Simulation summary

formula	space group	case	theory	remark	result
tetragonal BaTiO3	P4mm	Pt on Ba's site	HSE06	the perfect host is probably unstable at 0 K	r_min(Pt–O), charge state q = 0 2.02 Å; off-centre displacement of the Pt atom at charge 0 1.60 Å
ZnInGaO4	R3m, no. 160	Pt_i	r2SCAN	-	r_min(Pt–O), charge state q = 0 1.98 Å
tetragonal perovskite PbTiO3	-	Pt_Ti	DD-RSH-CAM	-	r_min(Pt–O), charge state q = +1 1.88 Å; off-centre displacement of the Pt atom at charge +1 0.46 Å; r_min(Pt–O), charge state q = 0 1.94 Å; off-centre displacement of the Pt atom at charge 0 0.37 Å; r_min(Pt–O), charge state q = -2 2.01 Å; off-centre displacement of the Pt atom at charge -2 0.28 Å
alpha-TeO2	P41212	Pt on Te's site	DD-RSH-CAM	this charge state isn't settled	r_min(Pt–O), charge state q = +4 1.87 Å; off-centre displacement of the Pt atom at charge +4 0.86 Å; r_min(Pt–O), charge state q = +3 1.88 Å; off-centre displacement of the Pt atom at charge +3 0.92 Å; r_min(Pt–O), charge state q = 0 1.81 Å; off-centre displacement of the Pt atom at charge 0 0.49 Å
ordered Hf0.5Zr0.5O2	P2_1, no. 4	Pt_i, ordered alloy	r2SCAN	-	r_min(Pt–O), charge state q = +4 1.98 Å; r_min(Pt–O), charge state q = 0 2.02 Å; r_min(Pt–Hf), charge state q = -4 2.38 Å